Simulation summary

[PBEsol+D3(BJ)] Cu2SiSe3 (No. 9): calculated lowest direct bandgap = 0.366 eV